According to r2SCAN, an O vacancy holding one H (charge 0; as H on metal; the missing O was bonded to 2 In and 1 Ga; nearest metals Ga at 1.7 Å, In at 2.6 Å, Ga at 2.9 Å, Zn at 3.2 Å and Ga at 3.5 Å) in amorphous InGaZnO₄ with a low mass density of 5.53 g cm⁻³ (remark: not checked against measurements; a learned potential made the glass; it may ionize in a larger cell; this form is never the stable one in HSE06) has an In, Ga and H hyperfine-induced ESR width (SD of the full spectrum about its centre) of 477.3 mT, an rms EPR linewidth ΔB_rms (whole pattern, In, Ga and H hyperfine structure, top-contributing nucleus left out) of 45.6 mT and a normalized participation ratio of the spin density (~170-atom cell) of 0.060.